First-principles data

Calculations on the (10-10) surface of hcp Al in P6₃/mmc, hexagonal with DFT-r2SCAN yield a vacuum work function of 4.2 eV. As measured, Al (Fm-3m) has a work function of 4.3 eV (approximate).